Calculated properties

Q: What does r²SCAN+rVV10//rev-vdW-DF2 give for CH2CH2CCCHCHC on Ir(211) (remark: the same calculation in rev-vdW-DF2 missed its lab check)?
A: The reaction energy of formation from gaseous CH4 and gaseous H2 is 6.17 eV.

Task: estimate the rev-vdW-DF2 result for CH2C(C)C(C)CH2 on Ru(10-15) (remark: this method missed its lab check).
Answer: reaction energy of formation from gaseous CH4 and gaseous H2 4.71 eV

Task: estimate the optB88-vdW//rev-vdW-DF2 result for CH3C(O)2CC(CH2)O on Mo(111) (remark: the same calculation in rev-vdW-DF2 missed its lab check).
Answer: reaction energy to form it from the gases CH4, H2O and H2 2.23 eV

Q: What does HISS give for Cl occupying the oxygen site in a-InGaZnO4 cooled from the melt at 270 K/ps (mean over sites, Fermi level at the conduction band minimum, against ½Cl2 and ½O2) (remark: a learned potential made the glass; not checked against measurements; some of its traps are shallow in r2SCAN, and may ionise in a larger cell)?
A: The formation energy in charge state -1 is 2.73 eV.

Q: What does RPBE//rev-vdW-DF2 give for CH2COH adsorbed on Rh(111) (remark: the same calculation in rev-vdW-DF2 missed its lab check)?
A: The reaction energy to form it from the gases CH4, H2O and H2 is 2.97 eV.